First-principles data

Compound	Space group	Case	Method	Remark	Surface energy σ [J/m2]
Cd1 Cl1 O2 Sb1	P21/m	(110) slab, 13.2-Å-thick slab	DFT (PBEsol)	-	0.40
Au1 Ga5 Ti6	Immm	(001) slab, 5.9-Å-thick slab	DFT (PBEsol)	-	1.76
Ag2 Ca1 S2	P-3m1	(11-20) slab, 4.1-Å-thick slab	TM	doubtful: it includes the strain energy of another functional's geometry	0.69
Ag2GeS3	Cc	(010) surface, 12.1 Å film	r2SCAN+D3(BJ)-ATM	-	0.48
L10 VRh	-	(110) slab, 9.5-Å-thick slab	HISS	doubtful: it includes the strain energy of another functional's geometry	2.65
Ce2 In1	P63/mmc	(11-20) slab, 10.7-Å-thick slab	DFT (PBEsol)	-	0.87
Ge1 Sc1 Te1	P4/nmm	(100) slab, 13.4-Å-thick slab	DFT (PBEsol)	-	1.08
Pd1 Si2 Y3 Zn3	P-62m	(10-10) slab, 17.6-Å-thick slab	DFT (r2SCAN)	-	1.48
clinopyroxene NaFeGe2O6	-	(001) slab, 7.9-Å-thick slab	r2SCAN+rVV10	not the ground state	1.42
Sb1 Te1 Y2	P4/mmm	(110) slab, 12.2-Å-thick slab	DFT (r2SCAN)	-	0.49
Al2 Co3 Cu1	P4mm	(110) slab, 5.9-Å-thick slab	DFT (PBEsol)	-	2.11
Fe1 O2 Pt1	R-3m	(11-20) slab, 8.3-Å-thick slab	WC	doubtful: it includes the strain energy of another functional's geometry	1.36